1. tetragonal SnIr<sub>2</sub>LaP (space group P4/nmm): DFT (r2SCAN) formation energy -0.9 eV per atom
2. Tl2MnSnI6 (space group R3): r²SCAN+U+rVV10 formation energy -0.6 eV per atom